Computed values

W4SSe6Te (#8), -2.25% biaxial (100) strain at constant perpendicular cell length by PET-OMat-S+D3(BJ) (machine-learned potential) → strain energy E_s 14.98 meV per atom, average in-plane normal stress (+ tensile, − compressive) -5.527 GPa
La2Bi (#139), (001) biaxial strain, ε = +0.75% by PBEsol → cell length a 4.659 Å, cell length c 18.24 Å, ρ 8.166 g/cc, average nearest-neighbor distance 3.326 Å, distance from bismuth to the closest atom in its first coordination shell 3.342 Å, largest Bi–ligand distance in the first coordination shell 3.434 Å
Hf9MnO20 (#12) by PBE+U → largest atomic spin magnetic moment 3.190 Bohr magnetons
VNb2TaO8 (Pm), +2.25% shear strain between [010] and [100] by PBEsol → average nearest-neighbor distance 1.966 Å, distance from vanadium to the closest atom in its first coordination shell 1.945 Å, largest V–ligand distance in the first coordination shell 2.042 Å
CoNi2Cu (#12), (001) biaxial strain, ε = -2% by PBEsol → magnetic moment per atom 0.68 μ_B/atom
Sr2FeNbO6 (P4/mmm) by r²SCAN → magnetic moment per atom 0.47 μ_B/atom
Se (#152) by PBE+D3(BJ) → compression modulus 28 GPa [lab value: bulk modulus = 9.1 GPa (hexagonal, 298 K)]
B2 MgAg (#221), +1.5% biaxial (111) strain at constant perpendicular cell length by vdW-DF-C09 (remark: without LO-TO splitting) → highest-frequency Γ mode without LO–TO splitting 225 cm⁻¹
Ta3Nb3CN5 (#99) by PBEsol → E_f -1.10 eV/atom
ordered HfSi0.5Ge0.5 (#47) by PET-OMAD-S (machine-learned potential) → E_f -0.53 eV/atom
ScCu2GaO4 (#12) by PBEsol → ρ 5.372 g/cc, average nearest-neighbor distance 1.883 Å, cell length a 11.53 Å, lattice constant b 3.095 Å, cell length c 5.366 Å, lattice angle β of the conventional cell 99.15 deg
ordered Mg0.75Zn0.25O (#221), -1.2% axial strain in the [111] direction by rigid-ion Morse (force field) → volume 9.4 Å³ per atom
Cs3BrI2 (P4/mmm), +1.5% biaxial strain in the (001) plane by HSE06 → theoretical energy band gap 4.97 eV
fluorite-type AuGa2 by r²SCAN → N(E) within ~0.2 eV of E_F 0.292 states/eV per atom, Fermi velocity averaged over the Fermi surface 11.64 10⁵ m/s, polycrystalline shear modulus in the Voigt-Reuss-Hill approximation 18.99 GPa, polycrystalline Young's modulus (Hill) 53.11 GPa, C11 102.7 GPa, C12 79.86 GPa
Al3Sn (C2/m) by PET-OMAD-S (machine-learned potential) → polycrystalline shear modulus in the Voigt-Reuss-Hill approximation 11.29 GPa, polycrystalline Young's modulus (Hill) 31.96 GPa, ν_VRH 0.416, polycrystalline P-wave velocity 4.263 km s⁻¹, transverse wave speed c_T in a polycrystalline solid 1.618 km s⁻¹, θ_D^el 204.0 K
ordered AlSe0.5S0.5 (#160) by PBE+D3(BJ) → volume 22.9 Å³ per atom
rock salt LuBi, -0.8% axial strain in the [111] direction by MACE-MPA-0 (machine-learned potential) → strain energy E_s 0.307 meV per atom, uniaxial normal stress (compression negative) -0.414 GPa
MoVSn2Se8 (#10), at 6 GPa by rev-vdW-DF2 → largest V–ligand distance in the first coordination shell 2.485 Å, ΔV/V -9.975 %
ZnMn2S4 (#227) by PBEsol → E_f -0.67 eV/atom
HfTiSe4 (P21/m) by PBEsol (remark: doubtful: the gap is so narrow that the bands may be inverted) → hole conductivity effective mass (directional harmonic mean) 0.220 m_e
ordered Al0.5In0.5N (#8), (001) biaxial strain, ε = +1.5% by r²SCAN (remark: without LO-TO splitting) → highest-frequency Γ mode without LO–TO splitting 706 cm⁻¹
Rh2O3(II)-type In2O3, (001) biaxial strain, ε = +0.5% by PBE0@PBE → theoretical lowest direct bandgap 3.092 eV [lab value: unstrained In2O3 (cubic, Ia-3): band gap = 2.8 eV (direct)]
WMo3N4 (C2/m), +1.5% biaxial strain in the (001) plane by PET-OMAD-S (machine-learned potential) → volume 10.0 Å³ per atom
Hf2HgN2 (#99), cell parameters taken from Ti2HgN2 by PBEsol (remark: doubtful: it relaxed to a cell whose proportions differ from the given one's by over 8%) → N(E) within ~0.2 eV of E_F 0.274 states/eV per atom
RbTlTe2 (#194) by PBEsol → lowest q = 0 optical phonon frequency ν_opt (minus sign if imaginary) 21.30 cm⁻¹
AgH4InO4 (#10) by LDA (remark: doubtful: the gap is so narrow that the bands may be inverted) → CBM effective mass 0.35 m_e
InGaAl2O6 (#146) by MACE-MPA-0+D3(BJ) (machine-learned potential) → compression modulus 201 GPa
B20 CoSi by PBE0 → theoretical lowest direct bandgap 0.467 eV
paraelectric hexagonal YGaO3, at 3 GPa by HSE06@PBE → theoretical energy band gap 4.44 eV
B2 HfRu (#221) by PBEsol → C44 84.16 GPa, ν_VRH 0.291, polycrystalline P-wave velocity 4.997 km s⁻¹, transverse wave speed c_T in a polycrystalline solid 2.714 km s⁻¹, θ_D^el 354.0 K
Pb2AlBiO6 (#225) by PBEsol → E_f -1.49 eV/atom
SmPd2Ga2 (#139) by LDA (VWN) → N(E) within ~0.2 eV of E_F 2.366 states/eV per atom, spin polarization P close to the Fermi level 79.16 %, largest atomic spin magnetic moment 5.596 Bohr magnetons